Computed values

When Ti3Pt3Si2Ge (space group P-6) is calculated with DFT (r2SCAN), the ρ_calc is 10.49 g/cm3, the mean nearest-neighbour distance is 2.503 Å, the length of lattice vector a is 6.454 Å, the lattice constant c is 3.765 Å and the average nearest-neighbor distance at the 4-coordinate Pt site is 2.473 Å. When CaCo3NbTa (space group I4/mmm) is calculated with DFT-PBEsol, the ρ_calc is 8.696 g/cm3, the mean nearest-neighbour distance is 2.605 Å, the length of lattice vector a is 4.359 Å, the lattice constant c is 19.73 Å and the mean distance between the Co site and its first-shell neighbors is 2.680 Å. When InScSeTe2 (space group R-3m) (R-3m order with 33% unlike pairs) is calculated with r²SCAN+D3(BJ), the ρ_calc is 5.677 g/cm3, the mean nearest-neighbour distance is 2.840 Å, the length of lattice vector a is 4.085 Å and the lattice constant c is 59.98 Å. When ordered YTa0.5Nb0.5Pb (space group P-4m2) is calculated with DFT (r2SCAN), the ρ_calc is 9.793 g/cm3, the mean nearest-neighbour distance is 3.021 Å, the length of lattice vector a is 4.244 Å, the lattice constant c is 8.153 Å and the average nearest-neighbor distance at the 9-coordinate Pb site is 3.059 Å. We ran DFT (r2SCAN) on YAu4Li2 (space group I4/mmm) and found that its ρ_calc is 11.59 g/cm3, its mean nearest-neighbour distance is 2.758 Å, its length of lattice vector a is 6.985 Å, its lattice constant c is 5.230 Å and its average nearest-neighbor distance at the 10-coordinate Li site is 2.791 Å. We ran DFT (r2SCAN) on Mo3Ni2Ru3 (space group P4mm) and found that its ρ_calc is 10.83 g/cm3, its mean nearest-neighbour distance is 2.600 Å, its length of lattice vector a is 3.768 Å, its lattice constant c is 7.651 Å and its average nearest-neighbor distance at the 12-coordinate Ru site is 2.650 Å. We ran DFT (r2SCAN) on AsBiCs4O5 (space group Cm) and found that its ρ_calc is 5.057 g/cm3, its mean nearest-neighbour distance is 2.300 Å, its length of lattice vector a is 10.55 Å, its cell length b is 6.954 Å, its lattice constant c is 8.152 Å and its β angle of the conventional unit cell is 100.5 degrees. We ran DFT (r2SCAN) on C5Nb2Si2Zr (space group P3m1) (P3m1 order with 30% unlike pairs) and found that its ρ_calc is 4.990 g/cm3, its mean nearest-neighbour distance is 1.982 Å, its length of lattice vector a is 3.301 Å and its lattice constant c is 27.73 Å. When CsKMgPb (space group Ama2) is calculated with DFT (r2SCAN), the ρ_calc is 3.728 g/cm3, the mean nearest-neighbour distance is 3.390 Å, the length of lattice vector a is 6.789 Å, the cell length b is 9.054 Å, the lattice constant c is 11.70 Å and the min. NN distance for Pb is 2.831 Å. When FeMnNi5Pd (space group Amm2) is calculated with DFT (r2SCAN), the ρ_calc is 9.087 g/cm3, the mean nearest-neighbour distance is 2.485 Å, the length of lattice vector a is 3.579 Å, the cell length b is 7.203 Å, the lattice constant c is 7.240 Å and the average nearest-neighbor distance at the 12-coordinate Pd site is 2.575 Å. We ran DFT-PBEsol on CaLuMg6 (space group P-6m2) and found that its ρ_calc is 3.016 g/cm3, its mean nearest-neighbour distance is 3.207 Å, its length of lattice vector a is 6.651 Å, its lattice constant c is 5.187 Å and its average nearest-neighbor distance at the 12-coordinate Lu site is 3.280 Å. When Ni4SbSn3 (space group C2/c) is calculated with DFT (r2SCAN), the ρ_calc is 8.701 g/cm3, the mean nearest-neighbour distance is 2.557 Å, the length of lattice vector a is 7.881 Å, the cell length b is 13.68 Å, the lattice constant c is 6.402 Å and the β angle of the conventional unit cell is 128.0 degrees. When ReSe2Te2V (space group P-6m2) is calculated with rev-vdW-DF2, the ρ_calc is 7.878 g/cm3, the mean nearest-neighbour distance is 2.609 Å, the length of lattice vector a is 3.480 Å, the lattice constant c is 13.07 Å and the average nearest-neighbor distance at the 6-coordinate V site is 2.679 Å. We ran DFT-PBEsol on Ag7Rh (space group Fm-3m) and found that its ρ_calc is 11.01 g/cm3, its mean nearest-neighbour distance is 2.839 Å, its length of lattice vector a is 8.030 Å and its average nearest-neighbor distance at the 12-coordinate Rh site is 2.839 Å. We ran DFT-PBEsol on FeMn (space group Cmme) and found that its ρ_calc is 8.612 g/cm3, its mean nearest-neighbour distance is 2.379 Å, its length of lattice vector a is 2.747 Å, its cell length b is 3.923 Å, its lattice constant c is 7.929 Å and its average nearest-neighbor distance at the 8-coordinate Mn site is 2.395 Å. When Ge3Pb6C (space group R3m) is calculated with DFT (r2SCAN), the ρ_calc is 7.839 g/cm3, the mean nearest-neighbour distance is 2.584 Å, the length of lattice vector a is 4.390 Å, the lattice constant c is 56.10 Å and the mean distance between the Pb site and its first-shell neighbors is 2.785 Å. We ran DFT (r2SCAN) on LiO6Pb2V (space group R3) and found that its ρ_calc is 7.486 g/cm3, its mean nearest-neighbour distance is 1.967 Å, its length of lattice vector a is 5.437 Å and its average nearest-neighbor distance at the 6-coordinate V site is 1.928 Å. When Si2Ta2Zr (space group P4/mbm) is calculated with DFT (r2SCAN), the ρ_calc is 10.25 g/cm3, the mean nearest-neighbour distance is 2.576 Å, the length of lattice vector a is 6.879 Å, the lattice constant c is 3.488 Å and the average nearest-neighbor distance at the 4-coordinate Zr site is 2.721 Å. We ran DFT (r2SCAN) on NiPd3Au3Al (space group Ama2) and found that its ρ_calc is 13.63 g/cm3, its mean nearest-neighbour distance is 2.632 Å, its length of lattice vector a is 5.761 Å, its cell length b is 5.776 Å and its lattice constant c is 14.58 Å. When BaGa2In2O7 (space group R32) is calculated with hybrid DFT (HSE06), the ρ_calc is 4.255 g/cm3, the mean nearest-neighbour distance is 1.928 Å, the length of lattice vector a is 5.798 Å, the lattice constant c is 24.87 Å and the average nearest-neighbor distance at the 3-coordinate In site is 1.982 Å. When Hg5Mg2STe6 (space group Cm) is calculated with hybrid DFT (HSE06), the ρ_calc is 6.583 g/cm3, the mean nearest-neighbour distance is 2.727 Å, the cell length b is 4.570 Å, the lattice constant c is 6.394 Å, the β angle of the conventional unit cell is 101.2 degrees and the average nearest-neighbor distance at the 4-coordinate Hg site is 2.805 Å. We ran DFT-PBEsol on CrTiN2 (space group Cm) and found that its ρ_calc is 5.997 g/cm3, its mean nearest-neighbour distance is 2.031 Å, its length of lattice vector a is 4.907 Å, its cell length b is 2.893 Å, its lattice constant c is 5.242 Å and its β angle of the conventional unit cell is 107.9 degrees. When IrMg2O4 (space group P2/m) is calculated with DFT (r2SCAN), the ρ_calc is 6.855 g/cm3, the mean nearest-neighbour distance is 2.001 Å, the length of lattice vector a is 4.918 Å, the cell length b is 3.112 Å, the lattice constant c is 5.034 Å and the β angle of the conventional unit cell is 106.6 degrees. We ran DFT-PBEsol on BaMnO6SrV (space group F-43m) and found that its ρ_calc is 6.257 g/cm3, its mean nearest-neighbour distance is 2.078 Å, its length of lattice vector a is 7.680 Å and its average nearest-neighbor distance at the 6-coordinate Mn site is 1.923 Å. We ran hybrid DFT (HSE06) on ordered Rb0.5Li0.5HBrCl (space group P1) and found that its ρ_calc is 2.463 g/cm3, its mean nearest-neighbour distance is 1.927 Å, its length of lattice vector a is 6.449 Å, its cell length b is 7.071 Å and its lattice constant c is 10.72 Å. When CdGeMg2O4 (space group Pmm2) is calculated with r²SCAN+rVV10, the ρ_calc is 4.657 g/cm3, the mean nearest-neighbour distance is 2.023 Å, the length of lattice vector a is 5.456 Å, the cell length b is 5.470 Å, the lattice constant c is 3.557 Å and the average nearest-neighbor distance at the 4-coordinate Ge site is 2.035 Å. We ran DFT (r2SCAN) on As2AuSrZn (space group I-4m2) and found that its ρ_calc is 7.602 g/cm3, its mean nearest-neighbour distance is 2.772 Å, its length of lattice vector a is 4.133 Å, its lattice constant c is 12.78 Å and its average nearest-neighbor distance at the 4-coordinate Au site is 2.636 Å. When C16H4I4Sb4 (space group P-1) (at 1.5 GPa) is calculated with r²SCAN+D3(BJ), the ρ_calc is 4.115 g/cm3, the mean nearest-neighbour distance is 1.504 Å and the average nearest-neighbor distance at the 2-coordinate Sb site is 2.105 Å. When CdHgMgS3 (space group P3m1) is calculated with DFT-PBEsol, the ρ_calc is 4.947 g/cm3, the mean nearest-neighbour distance is 2.491 Å, the length of lattice vector a is 4.104 Å, the lattice constant c is 9.975 Å and the average nearest-neighbor distance at the 4-coordinate Cd site is 2.521 Å. When Co4Ga2MnV (space group R3m) (R3m order with 25% unlike pairs) is calculated with DFT-PBEsol, the ρ_calc is 8.745 g/cm3, the mean nearest-neighbour distance is 2.416 Å, the length of lattice vector a is 4.010 Å and the lattice constant c is 39.36 Å. We ran DFT (r2SCAN) on AgSbSr (space group P-6m2) and found that its ρ_calc is 6.094 g/cm3, its mean nearest-neighbour distance is 3.000 Å, its length of lattice vector a is 4.762 Å, its lattice constant c is 13.20 Å and its average nearest-neighbor distance at the 12-coordinate Sr site is 3.522 Å. When Mn3Pt7 (space group C2/m) (spins alternating (010) planes) is calculated with DFT (r2SCAN), the ρ_calc is 16.95 g/cm3 and the mean nearest-neighbour distance is 2.738 Å.